compound, symmetry, case, method, remark, base-10 logarithm of the number of vacancies per host atom needed to bind half of the carbon atoms at 100 °C, base-10 logarithm of the number of vacancies per host atom needed to bind half of the carbon atoms at 400 °C, base-10 logarithm of the number of vacancies per host atom needed to bind half of the carbon atoms at 800 °C
tantalum diboride (TaB2), "P6/mmm, #191", C at a vacancy trap on the B sublattice, RPBE on rescaled r2SCAN geometries, "not checked against measurements; the real crystal is probably full of vacancies, unlike this ideal one", -29.2, -16.3, -10.3
titanium mononitride (TiN), "Fm-3m, #225", C at a vacancy trap on the Ti sublattice, r2SCAN+rVV10 on rescaled r2SCAN geometries, not checked against measurements, -16.9, -9.3, -5.8
rhodium monosilicide (RhSi), "Pnma, #62", C at a vacancy trap on the Rh sublattice, DFT-r2SCAN, not checked against measurements, -24.1, -13.5, -8.5